r2SCAN gives Li3LaSb2 (P-3m1) a band center ε_5p − E_VBM of occupied Sb states of -1.92 eV. r2SCAN+U+rVV10 predicts that Tl6MnI8 (P-31m) has a band center ε_5p − E_VBM of occupied I states of -1.40 eV.